| formula | space group | system | functional | remark | result |
|---|---|---|---|---|---|
| NiAs-type nickel bismuthide | - | relaxed using the r2SCAN functional | PBEsol | - | product ρλ of resistivity and mean free path (constant mean free path, along a) 8.18 ×10⁻¹⁶ Ω m²; product ρλ of resistivity and mean free path (constant mean free path, along c) 10.8 ×10⁻¹⁶ Ω m²; product ρλ of resistivity and mean free path (constant mean free path, from the conductivity's mean over directions) 8.90 ×10⁻¹⁶ Ω m² |
| orthorhombic Hf3Ni2Si3 | Cmcm, No. 63 | r2SCAN-optimized geometry with lattice parameters a < b < c | LAK | - | product ρλ of resistivity and mean free path (constant mean free path, along a) 27.1 ×10⁻¹⁶ Ω m²; product ρλ of resistivity and mean free path (constant mean free path, along b) 15.7 ×10⁻¹⁶ Ω m²; product ρλ of resistivity and mean free path (constant mean free path, along c) 15.9 ×10⁻¹⁶ Ω m²; product ρλ of resistivity and mean free path (constant mean free path, from the conductivity's mean over directions) 18.4 ×10⁻¹⁶ Ω m² |
| orthorhombic Ca7Tl3N2 | Cmmm, No. 65 | crystal structure from r2SCAN, cell edges c, a, b in order of increasing length | LAK | - | product ρλ of resistivity and mean free path (constant mean free path, along a) 26.5 ×10⁻¹⁶ Ω m²; product ρλ of resistivity and mean free path (constant mean free path, along b) 46.5 ×10⁻¹⁶ Ω m²; product ρλ of resistivity and mean free path (constant mean free path, along c) 13.8 ×10⁻¹⁶ Ω m²; product ρλ of resistivity and mean free path (constant mean free path, from the conductivity's mean over directions) 22.8 ×10⁻¹⁶ Ω m² |
| delta-Ni3Sb | - | axes labelled so that a is shorter than b | LAK | not checked against measurements | product ρλ of resistivity and mean free path (constant mean free path, along a) 6.81 ×10⁻¹⁶ Ω m²; product ρλ of resistivity and mean free path (constant mean free path, along b) 11.3 ×10⁻¹⁶ Ω m²; product ρλ of resistivity and mean free path (constant mean free path, along c) 8.69 ×10⁻¹⁶ Ω m²; product ρλ of resistivity and mean free path (constant mean free path, averaged over directions) 8.56 ×10⁻¹⁶ Ω m² |
| cubic Laves phase Al2Lu | Fd-3m | r2SCAN structure | HSE06 | - | product ρλ of resistivity and mean free path (constant mean free path) 14.4 ×10⁻¹⁶ Ω m² |
| hexagonal LuPtSn | P-62m, No. 189 | relaxed using the r2SCAN functional | HSE06 | - | product ρλ of resistivity and mean free path (constant mean free path, along a) 49.3 ×10⁻¹⁶ Ω m²; product ρλ of resistivity and mean free path (constant mean free path, along c) 14.0 ×10⁻¹⁶ Ω m²; product ρλ of resistivity and mean free path (constant mean free path, from the conductivity's mean over directions) 26.7 ×10⁻¹⁶ Ω m² |
| LaCuGe2 | Cmcm | r2SCAN structure, axes c < a < b | PBEsol | - | product ρλ of resistivity and mean free path (constant mean free path, along a) 21.7 ×10⁻¹⁶ Ω m²; product ρλ of resistivity and mean free path (constant mean free path, along b) 33.2 ×10⁻¹⁶ Ω m²; product ρλ of resistivity and mean free path (constant mean free path, along c) 22.7 ×10⁻¹⁶ Ω m²; product ρλ of resistivity and mean free path (constant mean free path, from the conductivity's mean over directions) 24.9 ×10⁻¹⁶ Ω m² |
| cubic CrGa4 | Im-3m, No. 229 | relaxed using the r2SCAN functional | HSE06 | its Fermi surface is small, so slight doping could change this greatly | product ρλ of resistivity and mean free path (constant mean free path) 164 ×10⁻¹⁶ Ω m² |